Computed values

Within DFT-PBEsol, Ni$_{4}$Al$_{5}$ [P$\bar{1}$] is found to have a volume of 12.3 Å³/atom.

Ag$_{2}$Zn$_{3}$Al$_{3}$ [R32] was studied in HSEsol, where its volume equals 15.7 Å³/atom.

Within DFT-r2SCAN, Y$_{2}$Cu$_{2}$In [P4/mbm] (ε_[110] = +1.6%, uniaxial) is found to have a volume of 21.2 Å³/atom.

Within mBEEF, In6N4PAs [P3m1] (+1% biaxial strain in the (0001) plane) is found to have a volume of 19.3 Å³/atom.

Within GFN1-xTB (tight binding), B$_{8}$P$_{6}$SbAs [Amm2] is found to have a volume of 12.6 Å³/atom.

ordered LuTe$_{0.5}$S$_{0.5}$ [R$\bar{3}$m] was studied in DFT-PBEsol, where its volume equals 22.3 Å³/atom.

SrIr$_{2}$P$_{2}$ [I4/mmm] (ε_[110] = -1.5%, uniaxial) was studied in DFT-r2SCAN, where its volume equals 18.6 Å³/atom.

Zr$_{2}$S$_{3}$ [C2/m] (ε_[100] = -0.75%, uniaxial) was studied in DFT-r2SCAN, where its volume equals 20.4 Å³/atom.